First-principles data

Q: What does hybrid DFT (HSE06) give for SrSn2Br6 (C2/m)?
A: The computed E_g^dir is 3.63 eV.

Task: estimate the DFT code (PBEsol) result for ZrO2: monoclinic ZrO2 with 2 Al and 1 Cl added, and 2 Zr removed, in charge state −1, structure a9ac35.
Answer: ΔE vs. initial structure -0.08 eV

Task: estimate the DFT (r2SCAN) result for Cr2AsP (Pmma).
Answer: computed band gap 0.00 eV

Task: estimate the DFT (r2SCAN) result for K2Na4Hg2O5 (I4/mmm).
Answer: E_f -1.22 eV atom⁻¹

Task: estimate the r2SCAN+rVV10 result for Au3Bi5Sb (P31m).
Answer: computed band gap 0.00 eV

Task: estimate the DFT (r2SCAN) result for ZnGeP2S6 (P-31c).
Answer: computed band gap 2.05 eV

Task: estimate the r2SCAN+rVV10 result for RbBiCl4 (P2/c).
Answer: crystal density 3.76 g/cc, energy relative to competing phases 29 meV/atom and cohesive energy 3.05 eV atom⁻¹

Q: What does VASP (PBE, full mesh) give for the Te–Sn defect in Si (thickness 4 µm, doping 6.2e14 cm⁻³)?
A: The E_t − E_v of the first level is 0.551 eV, the last defect level's depth below E_c is 0.334 eV and the log₁₀ of the current density under dark conditions is -17.3 A/cm².